Calculated properties

When Se-site Cl (site 4 of 5) in ordered Ga<sub>0.875</sub>Al<sub>0.125</sub>Te<sub>0.375</sub>Se<sub>0.625</sub> [No. 156] (20% Cl) is calculated with r²SCAN+D3(BJ) (remark: doubtful), the ⟨d⟩ from the doped site to its 3 NNs is 2.748 Å. When Cu-site Zn in CuNbO<sub>3</sub> [No. 2] (1 in 6) is calculated with DFT-r2SCAN (remark: doubtful: a label or description may not fit the structure that was computed), the ⟨d⟩ from the doped site to its 3 NNs is 1.956 Å. We ran DFT-HSE06 on O-site Ge (site 3 of 8) in Cu<sub>2</sub>Nb<sub>8</sub>O<sub>21</sub> [No. 12] (1 in 21) (remark: doubtful: the result may have an error that comes from the set-up or the analysis) and found that its ⟨d⟩ from the doped site to its 3 NNs is 2.446 Å. When S-site As (site 4 of 4) in W<sub>2</sub>SnS<sub>4</sub>Se<sub>2</sub> [No. 1] (1 in 16) is calculated with r²SCAN+rVV10 (remark: doubtful: the result may have an error that comes from the set-up or the analysis), the ⟨d⟩ from the doped site to its 3 NNs is 2.538 Å. We ran DFT-r2SCAN on Te-site Sb in RbScTe<sub>2</sub> [No. 166] (1 in 14) (remark: doubtful: the k-mesh, or the interpolation on it, may be too coarse) and found that its ⟨d⟩ from the doped site to its 3 NNs is 2.921 Å. When W-site Re (site 3 of 3) in W<sub>5</sub>Al<sub>2</sub>C<sub>3</sub> [No. 166] (1 in 20) is calculated with DFT-r2SCAN, the ⟨d⟩ from the doped site to its 3 NNs is 2.124 Å. We ran DFT-r2SCAN on P-site As (site 1 of 3) in Y<sub>2</sub>Co<sub>12</sub>P<sub>7</sub> [No. 174] (1 in 14) and found that its ⟨d⟩ from the doped site to its 3 NNs is 2.199 Å. We ran DFT-r2SCAN on S substituting for O in CaMn3V4O12 [Im-3] (1 in 24) and found that its ⟨d⟩ from the doped site to its 3 NNs is 2.212 Å and its volumetric strain based on volume per atom is 3.424 %. We ran r²SCAN+rVV10 on Rh substituting for Ag in AgC4N3 [Ima2] (16.7% Rh) (remark: doubtful: a label or description may not fit the structure that was computed) and found that its ⟨d⟩ from the doped site to its 3 NNs is 2.143 Å. We ran DFT-r2SCAN on S-site Br in In<sub>2</sub>S<sub>2</sub>Te [No. 109] (1 in 12) and found that its ⟨d⟩ from the doped site to its 3 NNs is 2.998 Å and its volumetric strain based on volume per atom is 1.336 %. When substitutional P in 3R graphite (C) (1 in 50) is calculated with r²SCAN+rVV10 (remark: doubtful: a reported test of magnetic order or of stability may not show what is said of it), the ⟨d⟩ from the doped site to its 3 NNs is 1.698 Å. When Te-site Bi in AuTeH [No. 2] (1 in 12) is calculated with rVV10, the ⟨d⟩ from the doped site to its 3 NNs is 2.803 Å and the volumetric strain based on volume per atom is 0.703 %. When Al substituting for As in BaSbAs [P3m1] (1 in 9) is calculated with DFT-r2SCAN (remark: doubtful: the cells may differ in a second way, such as a distortion that only some of them made, so their differences needn't come from the stated change), the ⟨d⟩ from the doped site to its 3 NNs is 2.665 Å and the volumetric strain based on volume per atom is -0.052 %. When Fe substituting for Te (site 1 of 5) in Ga7Te10 [R32] (1 in 20) is calculated with DFT-PBEsol, the ⟨d⟩ from the doped site to its 3 NNs is 2.462 Å and the volumetric strain based on volume per atom is -7.478 %. When a fluorine substitutional on sulfur (F_S) (next to 3 Ta) in trigonal HfTaS2Te2 [No. 156] (1 in 8) is calculated with r²SCAN+D3(BJ) (remark: doubtful: a reported test of magnetic order or of stability may not show what is said of it), the ⟨d⟩ from the doped site to its 3 NNs is 2.561 Å. We ran DFT-HSE06 on Te substituting for N (3-fold site) in Si2CN4 [Pc] (1 in 16) and found that its ⟨d⟩ from the doped site to its 3 NNs is 2.603 Å and its volumetric strain based on volume per atom is 4.085 %. When Ag-site Zr in Ag<sub>2</sub>CO<sub>3</sub> [No. 11] (1 in 12) is calculated with DFT-r2SCAN, the ⟨d⟩ from the doped site to its 3 NNs is 2.034 Å and the volumetric strain based on volume per atom is 4.436 %. When Te substituting for Se (3-fold site) in Sb5Se8 [F-43m] (1 in 32) is calculated with DFT-r2SCAN, the ⟨d⟩ from the doped site to its 3 NNs is 2.974 Å. We ran DFT-r2SCAN on O-site Cl in Sn<sub>2</sub>OF<sub>5</sub> [No. 12] (1 in 4) (remark: doubtful: a label or description may not fit the structure that was computed) and found that its ⟨d⟩ from the doped site to its 3 NNs is 2.552 Å. We ran DFT-PBEsol on Se-site As (3-fold site) in GaSeS [No. 1] (12.5% As) and found that its ⟨d⟩ from the doped site to its 3 NNs is 2.421 Å and its volumetric strain based on volume per atom is 2.611 %. We ran DFT-r2SCAN on Se-site Sb in TiSn<sub>3</sub>S<sub>6</sub>Se<sub>2</sub> [No. 5] (1 in 4) (remark: doubtful: the cells may differ in a second way, such as a distortion that only some of them made, so their differences needn't come from the stated change) and found that its ⟨d⟩ from the doped site to its 3 NNs is 2.881 Å. When Zn-site Ga in Sr<sub>4</sub>Zn<sub>2</sub>AlSi<sub>5</sub> [No. 187] (1 in 6) is calculated with DFT-r2SCAN, the ⟨d⟩ from the doped site to its 3 NNs is 2.437 Å and the volumetric strain based on volume per atom is -0.109 %. When Li substituting for Nb (3-fold site) in Nb4AlC3 [P63/mmc] (12.5% Li) is calculated with DFT-r2SCAN (remark: doubtful), the ⟨d⟩ from the doped site to its 3 NNs is 2.172 Å. We ran DFT-r2SCAN on Se substituting for B in alpha-MoB2 [P6/mmm] (6.25% Se) and found that its ⟨d⟩ from the doped site to its 3 NNs is 2.464 Å and its volumetric strain based on volume per atom is 22.05 %.